Simulation summary

DFT-HSE06 predicts that SnSiGeN4 [#6] (remark: doubtful: it includes the strain energy of another functional's geometry) has a ΔH_mix relative to SnGe2N4 (Pm) and SnSi2N4 (Pm) of -23.26 meV atom⁻¹.